First-principles data

Compound, Symmetry, Method, Result
cubic Ir2CoAl, Fm-3m, DFT (r2SCAN), formation enthalpy -0.44 eV atom⁻¹
cubic CeAu4Si12, Im-3, DFT (r2SCAN), volume 17.9 A^3/atom